NiRh$_{8}$ (I4/mmm, no. 139) by DFT (r2SCAN) -> DOS at E$_{F}$ 1.36 per eV per atom
Sr$_{3}$Ga$_{2}$O$_{6}$ (I4/mmm, no. 139) by DFT (r2SCAN) -> ΔE(VB1–VB2) 0.08 eV
KCuRhBr6 (C2) by r2SCAN+U+rVV10 -> K-site V$_{zz}$ -1.30 ×10²¹ V/m², (V$_{xx}$ − V$_{yy}$)/V$_{zz}$ at the K site 0.04, magnitude of C$_{Q}$(K) 1.90 MHz, K NQR frequency ν$_{NQR}$ (highest line) 0.949 MHz, Cu-site V$_{zz}$ -15.7 ×10²¹ V/m², (V$_{xx}$ − V$_{yy}$)/V$_{zz}$ at the Cu site 0.02
Rb5UTe5 (C2/m) by r2SCAN+rVV10 -> effective mass of holes in the b direction 5.3 m_0, hole effective mass at 17° from the a* axis 7.8 m_0, effective hole mass along a direction tilted 17° from the c axis 9.7 m_0
K$_{2}$YBiTe$_{4}$ (P2/m, no. 10) by r2SCAN+rVV10 shifted to the HSE06 gap -> calculated onset–gap separation (E$_{onset}$ − E$_{gap}$) 0.08 eV, photon energy at which the direct absorption coefficient reaches 10 μm⁻¹ 2.62 eV, optical absorption coefficient for vertical transitions at a wavelength of 589 nm 0.00 per μm, ideal solar cell efficiency for a 0.5 μm thick absorber with direct absorption only 15.9 %
Y$_{3}$Pd$_{3}$Ga$_{8}$ (Immm, no. 71) by DFT (r2SCAN) -> product of resistivity and electron mean free path along the least favourable axis 28.4 ×10⁻¹⁶ Ω m²
Cs$_{2}$RbKF$_{4}$ (P2/m, no. 10) by DFT (r2SCAN) -> 5p-projected electron count per Cs site in the occupied bands 5.9, centroid of the occupied Cs 5p PDOS (E$_{VBM}$ = 0) -5.38 eV, 4p-projected electron count per Rb site in the occupied bands 6.0, centroid of the occupied Rb 4p PDOS (E$_{VBM}$ = 0) -7.46 eV, 3p-projected electron count per K site in the occupied bands 6.0, centroid of the occupied K 3p PDOS (E$_{VBM}$ = 0) -10.22 eV
TaPd2Pt4 (C2/m) by DFT (r2SCAN) -> atomic volume 15.3 Å³ per atom
MgUI$_{6}$ (C2/c, no. 15) by r2SCAN+rVV10 -> U atomic magnetic moment μ(U) 2.08 μB
Hf2TiNi4Sb4 (I-42m) by DFT (r2SCAN) -> shortest Ti–Ni bond length 2.49 angstrom, shortest Ni–Sb bond length 2.57 angstrom, shortest Hf–Ni bond length 2.58 angstrom
Ba$_{4}$Sb$_{2}$SiSe$_{11}$ (Cmc2$_{1}$, no. 36) by hybrid DFT (HSE06) -> calculated E$_{gap}$ 1.72 eV; vs observed: band gap 1.43 eV (orthorhombic)
Ca$_{2}$MgPt$_{3}$Al$_{4}$ (P$\bar{4}$m2, no. 115) by DFT (r2SCAN) -> stiffness coefficient c$_{11}$ 99.5 GPa, stiffness coefficient c$_{12}$ 87.8 GPa, stiffness coefficient c$_{13}$ 85.7 GPa, stiffness coefficient c$_{33}$ 144 GPa, stiffness coefficient c$_{44}$ 39.2 GPa, stiffness coefficient c$_{66}$ 39.5 GPa